SevenNet-0 (machine-learned potential) predicts that tetragonal Ba2OSnSr in P4/mmm, tetragonal (remark: doubtful: the cell and its end members may not have kept one structure) has a Ba3SnO–Sr3SnO mixing energy (Pm-3m endmembers as reference) of 11.39 meV per atom.